Calculated properties

PBEsol run on MgGeP₂ (space group #122), (100) in-plane biaxial strain of -1% finished: strain energy = 1.312 meV per atom, mean in-plane normal stress in the tension-positive convention = -0.968 GPa
PET-OMAD-S (machine-learned potential) run on InAl₂GaAs₂Sb₂ (space group #6), (010) in-plane biaxial strain of +1.5% finished: strain energy = 3.937 meV per atom, mean in-plane normal stress in the tension-positive convention = 1.546 GPa